Simulation summary

Ba4Zn4Ge19 (R3c), (01-15) surface
functional: DFT (r2SCAN)
remark: may be polar
surface energy: 0.79 J/m2

Re3N (P63/mmc), (0001) surface
functional: DFT (r2SCAN)
surface energy: 1.36 J/m2

Ca4Li2SiTe3 (Pmmn), (101) facet
functional: DFT (r2SCAN)
surface energy: 0.54 J/m2

K3VO4 (P213), (110) surface
functional: DFT (r2SCAN)
surface energy: 0.34 J/m2

CsRbCuAs (Pmn21), (101) surface
functional: DFT (r2SCAN)
surface energy: 0.23 J/m2

ZrHf2Si2 (P4/mbm), (210) facet
functional: DFT (r2SCAN)
surface energy: 2.32 J/m2

GaMg2Lu3Ge2O12 (I41/a), (101) facet
functional: DFT (r2SCAN)
remark: may be polar
surface energy: 1.64 J/m2

TcTiZr3HfSe12 (P1), (001) facet
functional: r²SCAN+rVV10
surface energy: 0.17 J/m2

DyLi3As2 (P-3m1), (0001) facet
functional: DFT (r2SCAN)
remark: may be polar
surface energy: 0.85 J/m2

NiPrGe3 (I4mm), (101) facet, NSP calculation
functional: DFT (LDA)
surface energy: 1.21 J/m2

Cs2Na2SnSi11As10P2 (Pm), (001) surface
functional: DFT (r2SCAN)
remark: may be polar
surface energy: 0.31 J/m2

NbK2O3F (I4mm), (107) facet
functional: DFT (r2SCAN)
surface energy: 0.56 J/m2

manganese disilicide (C2/m), (20-3) facet, NSP calculation
functional: DFT (r2SCAN)
surface energy: 2.06 J/m2

AlZrPt2 (P63/mmc), (11-20) facet
functional: DFT (r2SCAN)
surface energy: 2.03 J/m2

Rb3BAs2 (Immm), (013) facet
functional: r²SCAN+rVV10
remark: may be polar
surface energy: 0.34 J/m2

Zr4CsN5 (Cmmm), (110) facet
functional: r²SCAN+rVV10
surface energy: 1.16 J/m2